Simulation summary

At the GGA-PBEsol level, an Al-for-Fe substitution (Al(Fe)) in FeCoB2 (space group #31) (x_Al = 25%) shows a DOS within ~0.4 eV of E_F of 0.527 states/eV per atom, a spin polarization near the Fermi level of -12.33 %, a net spin magnetization integrated over the cell of 0.825 Bohr magnetons and a largest single-site spin moment (m_max) of 0.493 Bohr magnetons. According to TPSS, Ga2AsSb (space group R3m) has a DOS within ~0.4 eV of E_F of 0.042 states/eV per atom. At the LDA+SOC level, a Bi-for-Ta substitution (Bi(Ta)) in TaMoS3Se (space group #156) (1 out of 4) shows a DOS within ~0.4 eV of E_F of 0.209 states/eV per atom. At the rVV10 level, Ge2ScGaTe5 (space group P3m1) shows a DOS within ~0.4 eV of E_F of 0.383 states/eV per atom.